{"formula": "uncovered (111) face of aluminum", "case": "surface Al atom (bonded to 9 Al, and to W of the adsorbate; 0.1 Å above the adsorbate-free surface's top heavy atom; one of 3 alike) beside the adsorbed product of the step W(CO)6 → W(CO)5* + CO*, coverage 0.91 per nm²", "xc": "r2SCAN on r2SCAN+rVV10 geometries", "remark": "the product may have lower forms", "Bader charge of Al (ground state) [e]": 0.19, "Bader charge of Al (with the core hole, counting its charge) [e]": -1.17}